Formula, System, Functional, Remark, Result
amorphous HfO2 with 6.7×10¹⁴ OH/cm², "reaction Hf(NMe2)4 → HfC8H24N4(H)* (in which the surface's O-H bond parts, with what it took from the surface in brackets; Hf(NMe2)4 = tetrakis(dimethylamido)hafnium) at a full inhibitor layer of CF3C2H4SH (bound by CF3C2H4SH + OH* → C3H4SF3* + H2O; 3.3 per nm²), 1.19 nm² surface unit cell, gas-phase pressure of 10 Pa", transition-state theory on r²SCAN+rVV10, "not checked against measurements; from a constrained structure, not a true saddle; one patch of a glass that a learned potential made; with estimated vibrations", "activation energy for reaction out of the adsorbed state from the Arrhenius equation at 250 °C 0.16 eV; log10 of the forward prefactor in s⁻¹ at 250 °C, with the adsorbed state as the initial state 9.9; log10 k_fwd (k_fwd in s⁻¹, adsorbed reactant) at 250 °C 8.3; log10 of the reverse rate constant in s⁻¹ at 250 °C 7.9; log10 of forward reaction events per site per second at 250 °C, disregarding the reverse reaction 0.0"
bare TiN(100) surface, "reaction [C2H5S]* + Ru(tmm)(CO)3 → [C2H5S]Ru(tmm)(CO)2* + CO (Ru(tmm)(CO)3 = tricarbonyl(trimethylenemethane)ruthenium) at a full inhibitor layer of diethyl sulfide (bound by Et2S → C2H5S* + C2H5*; 2.2 per nm²), 1.78 nm² surface unit cell, gas-phase pressure of 10 Pa", transition-state theory on r²SCAN+rVV10, not checked against measurements; a higher saddle may lie on the way; an unconfirmed saddle; with estimated vibrations, "activation energy for reaction out of the adsorbed state from the Arrhenius equation at 250 °C 1.82 eV; log10 of the forward prefactor in s⁻¹ at 250 °C, with the adsorbed state as the initial state 13.1; log10 k_fwd (k_fwd in s⁻¹, adsorbed reactant) at 250 °C -4.5; log10 of the reactive sticking coefficient at 250 °C -14.9"
amorphous SiO2 with 4.1×10¹⁴ OH/cm², "reaction [C7H5O2]* + MoO2Cl2 → Cl* + [C7H5O2]MoO2Cl at a full inhibitor layer of benzoic acid (bound by PhCOOH + OH* → C7H5O2* + H2O; 3.4 per nm²), 1.45 nm² surface unit cell, gas-phase pressure of 10 Pa", transition-state theory on HSE06-D3(BJ)//r²SCAN+rVV10, "not checked against measurements; a higher saddle may lie on the way; from a constrained structure, not a true saddle; one patch of a glass that a learned potential made; the slab has a lower form; with estimated vibrations", activation energy for reaction out of the adsorbed state from the Arrhenius equation at 400 °C 1.64 eV